DFT results

## Ge (Fd-3m) substitutionally doped with 1.4×10²¹ cm⁻³ Ga (3.12 at.%), periodic charge-neutral doping, pristine r2SCAN lattice constants, SOC not included, using the L-valley conduction band edge
HSE06 on r2SCAN geometries results
remark: not checked against measurements
height of the zone-center valley above the bottom of the conduction band in the pure host: -0.047 eV
conduction valley shift (EΓ − Ec)_doped − (EΓ − Ec)_undoped: 0.025 eV
EΔ − E_CBM (undoped, valley at k = 0.81 kX): 0.323 eV
doping-induced shift of the conduction band valley at 0.81 of the way from Γ to X relative to the band edge: -0.029 eV

## Ge (Fd-3m) substitutionally doped with 1.4×10²¹ cm⁻³ Al (3.12 at.%), periodic charge-neutral doping, pristine r2SCAN lattice constants, SOC not included, using the L-valley conduction band edge
LAK on r2SCAN geometries results
remark: not checked against measurements
height of the zone-center valley above the bottom of the conduction band in the pure host: 0.032 eV
conduction valley shift (EΓ − Ec)_doped − (EΓ − Ec)_undoped: 0.037 eV
EΔ − E_CBM (undoped, valley at k = 0.81 kX): 0.301 eV
doping-induced shift of the conduction band valley at 0.81 of the way from Γ to X relative to the band edge: -0.044 eV

## c-Ge (Fd-3m) at a substitutional Te doping level of 8.1×10²⁰ cm⁻³ (atomic fraction 1.85%), periodic charge-neutral doping, pristine r2SCAN lattice constants, SOC not included, using the L-valley conduction band edge
LAK on r2SCAN geometries results
remark: not checked against measurements
height of the zone-center valley above the bottom of the conduction band in the pure host: 0.032 eV
conduction valley shift (EΓ − Ec)_doped − (EΓ − Ec)_undoped: 0.141 eV
EΔ − E_CBM (undoped, valley at k = 0.81 kX): 0.300 eV
doping-induced shift of the conduction band valley at 0.81 of the way from Γ to X relative to the band edge: 0.065 eV